Simulation summary

Compound & Symmetry & Theory & Calculated bandgap energy [eV] \\
\hline
SrSiHF$_7$ & No. 1 & r2SCAN & 8.0 \\